First-principles data

## Fe2Ni12AlGa (I4/mmm)
DFT (PBEsol) results
DOS near EF (about ±0.4 eV): 0.796 states/eV per atom
DOS spin polarization near EF: -34.31 %
max. atomic spin moment ms: 2.828 Bohr magnetons

## Pb2TiO4 (I4/mmm)
TASK results
computed minimum direct band gap: 2.151 eV

## TaTi2Se6 (C2/m), -2.4% biaxial strain in the (001) plane
optB88-vdW results
computed energy band gap: 0.0 eV

## BaCaMg4As4 (Cmmm)
DFT (PBEsol) results
formation energy: -0.8 eV atom⁻¹

## Mg3BeZn2S6 (Cm)
evGW@r2SCAN results
computed minimum direct band gap: 5.252 eV

## Cd2Be4Se3Te3 (P3m1)
DFT (PBEsol) results
mh* (harmonic average over directions): 0.341 m₀
GH: 27.65 GPa
E_VRH: 71.41 GPa
elastic stiffness constant C11: 91.57 GPa
elastic stiffness constant C12: 34.55 GPa

## MgSc2SiN4 (I-42m), on the lattice of MgGa2SiN4
SevenNet-0 (machine-learned potential) results
compression modulus: 225 GPa

## HgMg4S3Se2 (Imm2)
PET-MAD-S 1.6 (machine-learned potential) results
remark: without LO-TO splitting
highest-frequency Γ mode without LO–TO splitting: 376 cm⁻¹

## Ga4Al3SbAs6 (R3m)
HSE06 hybrid DFT results
ρ_calc: 4.646 g cm⁻³
mean nearest-neighbour (NN) spacing: 2.471 angstrom
lattice parameter a: 4.065 angstrom
c-axis lattice parameter: 69.76 angstrom
⟨dNN⟩ (Sb site, 4-fold coordination): 2.589 angstrom

## Nb2SbO7F (Cmmm), +3% biaxial strain in the (001) plane, other dimensions held
HSE06 hybrid DFT results
average electron effective mass: 0.30 m₀

## CsBaHgBi (F-43m)
DFT (PBEsol) results
formation energy: -0.6 eV atom⁻¹

## LaMnTiGe2 (I-4m2)
DFT-LDA results
DOS near EF (about ±0.2 eV): 0.548 states/eV per atom
DOS spin polarization near EF: -44.38 %
GH: 50.32 GPa
E_VRH: 130.9 GPa
elastic stiffness constant C11: 142.2 GPa
elastic stiffness constant C12: 94.33 GPa

## C16H6N4O4 (P21), at 4.5 GPa
rVV10 results
remark: doubtful: the cell isn't fully relaxed
frequency of the lowest Γ-point optical mode (negative values denote imaginary frequencies): 43.12 cm⁻¹

## Ca3Al3Ge2NbO14 (P321)
r2SCAN meta-GGA results
remark: doubtful
average electron effective mass: 2.59 m₀

## K3Na2AuO2Te (P-4m2), +2% biaxial strain in the (001) plane, other dimensions held
HSE06 hybrid DFT results
average electron effective mass: 1.01 m₀

## MgPb3SnTe5 (R3m)
r2SCAN meta-GGA results
mh* (harmonic average over directions): 0.130 m₀

## Sc6C3N2 (R-3m)
HSE06 hybrid DFT results
formation energy: -0.9 eV atom⁻¹

## Y5HfN6 (C2/m), at 15 GPa
HSE06 hybrid DFT results
DOS near EF (about ±0.4 eV): 0.102 states/eV per atom

## Ni3Fe (P63/mmc)
RPA@PBEsol results
remark: doubtful: it includes the strain energy of another functional's geometry
relative energy vs. the Pm-3m polymorph: 6.12 meV atom⁻¹

## Ag2ReCl6 (Fm-3m)
WC results
net magnetic moment μ: 0.3 μB/atom

## MoAu5 (P-62m)
HSE06 hybrid DFT results
remark: doubtful: the run may have ended in a false, metastable or unconverged electronic or spin state
DOS near EF (about ±0.2 eV): 0.336 states/eV per atom
DOS spin polarization near EF: 10.35 %
max. atomic spin moment ms: 1.225 Bohr magnetons

## Ga2Au2Sn (P3m1)
r2SCAN meta-GGA results
formation energy: 0.0 eV atom⁻¹

## AuRh7 (Fm-3m)
r2SCAN meta-GGA results
atomic volume: 14 Å^3/atom

## LaBiCu2O4 (P-3m1), on the lattice of LaYCu2O4
HSE06 hybrid DFT results
elastic stiffness constant C33: 238.6 GPa
elastic stiffness constant C44: 4.25 GPa
Voigt-Reuss-Hill Poisson ratio ν_VRH: 0.432

## Mo2Co5Rh (Amm2), +2% biaxial strain in the (010) plane
PET-OMat-S (machine-learned potential) results
energy relative to the unstrained structure: 12.50 meV atom⁻¹
average in-plane stress (tensile positive): 8.089 GPa

## Ba2ZrPdO6 (Fm-3m)
r2SCAN meta-GGA results
atomic volume: 14 Å^3/atom

## RhCu7 (Fm-3m), +2% biaxial strain in the (001) plane
DFT-LDA results
DOS near EF (about ±0.2 eV): 0.435 states/eV per atom
energy relative to the unstrained structure: 3.746 meV atom⁻¹
average in-plane stress (tensile positive): 2.580 GPa

## Sr2LuSbO6 (C2/m)
r2SCAN meta-GGA results
strong optical absorption onset E_onset at 10 μm⁻¹: 5.307 eV
spectral reflectance at 589 nm: 10.64 %
589 nm refractive index: 1.968
optical extinction coefficient at a wavelength of 589 nm: 0.000
193 nm refractive index: 2.340
optical extinction coefficient at a wavelength of 193 nm: 0.330

## Fe2Co2Al (R-3m)
HSE06 hybrid DFT results
remark: doubtful: it includes the strain energy of another functional's geometry
formation energy: -0.3 eV atom⁻¹

## GaSiSbN4 (R3)
RPA@r2SCAN results
formation energy: 0.0 eV atom⁻¹

## Ag3VSe4 (Ima2)
HSE06 hybrid DFT results
computed energy band gap: 0.0 eV

## HfPoSe4 (P2/m)
r2SCAN+rVV10 results
ρ_calc: 7.049 g cm⁻³
mean nearest-neighbour (NN) spacing: 2.718 angstrom
lattice parameter a: 6.200 angstrom
length of lattice vector b: 3.885 angstrom
c-axis lattice parameter: 6.880 angstrom
angle between the a and c axes of the conventional cell: 90.80 deg